DFT results

Q: What does r2SCAN+rVV10 give for tBuNHNH2 adsorbed on bare Cu(111) (coverage 1.14 per nm², intact)?
A: The shortest bond from adsorbate N to surface Cu is 2.11 angstrom, the largest change in C-N bond length on adsorption is 0.023 angstrom, the largest N-N bond length change, adsorbed minus free molecule is 0.017 angstrom and the largest C-C bond length change, adsorbed minus free molecule is -0.010 angstrom.